Calculated properties

| crystal | space group | theory | result |
|---|---|---|---|
| Cs$_3$Ag$_2$PbCl$_9$ | P$\bar{3}$m1, No. 164 | r2SCAN+rVV10 | minimum Ag–Cl interatomic distance 2.57 angstrom; minimum Pb–Cl interatomic distance 2.69 angstrom; minimum Cs–Cl interatomic distance 3.62 angstrom |
| Hf$_2$Pt$_3$Zn$_2$ | C2/m, No. 12 | r2SCAN | minimum Pt–Zn interatomic distance 2.56 angstrom; minimum Hf–Pt interatomic distance 2.71 angstrom |
| C18H12Br2F4N2 | P-1 | r2SCAN+rVV10 | minimum C–H interatomic distance 1.08 angstrom; minimum C–F interatomic distance 1.33 angstrom; minimum C–N interatomic distance 1.33 angstrom; shortest C–C bond length 1.38 angstrom; minimum C–Br interatomic distance 1.87 angstrom |
| LiTl$_2$CoF$_6$ | Immm, No. 71 | r2SCAN+U | minimum Co–F interatomic distance 1.92 angstrom; minimum Li–F interatomic distance 2.11 angstrom; minimum Tl–F interatomic distance 2.89 angstrom |
| LiTlPuBr$_6$ | P$\bar{3}$1c, No. 163 | r2SCAN+rVV10 | minimum Li–Br interatomic distance 2.75 angstrom; minimum Pu–Br interatomic distance 2.76 angstrom; minimum Tl–Br interatomic distance 3.23 angstrom |
| ScFePd$_6$ | P4/mmm, No. 123 | r2SCAN | minimum Fe–Pd interatomic distance 2.72 angstrom; shortest Pd–Pd bond length 2.72 angstrom; minimum Sc–Pd interatomic distance 2.77 angstrom |
| Pt$_5$Cu$_4$Ga | P4/mmm, No. 123 | r2SCAN | minimum Pt–Cu interatomic distance 2.62 angstrom; minimum Pt–Ga interatomic distance 2.63 angstrom |
| HfGa$_7$ | Fm$\bar{3}$m, No. 225 | r2SCAN | shortest Ga–Ga bond length 2.91 angstrom; minimum Hf–Ga interatomic distance 2.91 angstrom |
| MnCu5Al6 | Immm | r2SCAN | minimum Cu–Al interatomic distance 2.54 angstrom; minimum Mn–Al interatomic distance 2.56 angstrom |
| BaNi$_2$Ge$_2$ | Pnma, No. 62 | r2SCAN | minimum Ni–Ge interatomic distance 2.30 angstrom; minimum Ba–Ge interatomic distance 3.34 angstrom |
| Cs2NaHgF6 | Fm-3m | r2SCAN | minimum Hg–F interatomic distance 2.19 angstrom; minimum Na–F interatomic distance 2.30 angstrom; minimum Cs–F interatomic distance 3.17 angstrom |
| AgPtAuF6 | P-31c | r2SCAN | minimum Pt–F interatomic distance 1.96 angstrom; minimum Ag–F interatomic distance 2.46 angstrom; minimum Au–F interatomic distance 2.46 angstrom |
| CuNi$_3$Se$_6$ | R3, No. 146 | r2SCAN | minimum Ni–Se interatomic distance 2.39 angstrom; minimum Cu–Se interatomic distance 2.45 angstrom |
| La$_4$Ag$_3$In$_2$ | C2/m, No. 12 | r2SCAN | shortest Ag–Ag bond length 2.76 angstrom; minimum La–Ag interatomic distance 3.08 angstrom; minimum Ag–In interatomic distance 3.13 angstrom |
| CaPd$_2$Zn$_4$ | P4$_2$/mnm, No. 136 | r2SCAN | minimum Pd–Zn interatomic distance 2.57 angstrom; minimum Ca–Pd interatomic distance 2.90 angstrom |
| MgPtZn$_4$ | F$\bar{4}$3m, No. 216 | r2SCAN | shortest Zn–Zn bond length 2.47 angstrom; minimum Mg–Zn interatomic distance 2.90 angstrom; minimum Pt–Zn interatomic distance 2.90 angstrom |